First-principles data

formula; symmetry; theory; formation energy [eV/atom]
ErFeGa5; P4/mmm; PET-OMat-S (machine-learned potential); -0.39
Mg₃Pt₃Zn₂; Immm; r²SCAN; -0.73